DFT results

CaMn7O12 (Im-3), neutral O vacancy, 40-atom cell, from the pure elements
functional: hybrid DFT (HSE06)
remark: not the ground state; doubtful: it includes the strain energy of another functional's geometry
formation energy: 3.12 eV

W$_{2}$MoS$_{4}$Te$_{2}$ (Cm, monoclinic)
functional: HSE12s
theoretical smallest direct gap: 1.831 eV

Ba$_{2}$PtCuSb$_{2}$ (P$\bar{6}$m2, hexagonal), neutral C at an interstitial site ($\mathrm{C_{i}}$), 24-atom cell, μ$_{i}$ = μ$_{i}$(pure element)
functional: r²SCAN+SOC
remark: doubtful: it includes the strain energy of another functional's geometry
formation energy: 3.14 eV

TiNiP (Pnma, orthorhombic)
functional: hybrid DFT (HSE06)
remark: doubtful: it includes the strain energy of another functional's geometry
formation energy: -1.18 eV per atom